| crystal | space group | theory | result |
|---|---|---|---|
| Ta6NiRu | Pm-3 | DFT (r2SCAN) | stiffness coefficient c11 449 GPa; stiffness coefficient c12 118 GPa; stiffness coefficient c44 78.7 GPa |
| Rh₂InSn₂ | Pmmn | DFT (r2SCAN) | stiffness coefficient c11 184 GPa; stiffness coefficient c12 94.9 GPa; stiffness coefficient c13 103 GPa; stiffness coefficient c22 182 GPa; stiffness coefficient c23 96.7 GPa; stiffness coefficient c33 179 GPa |